Simulation summary

formula  symmetry  theory  calculated E_g^dir [eV]
trigonal Gd2La6O11  P-3m1  HSE06  1.39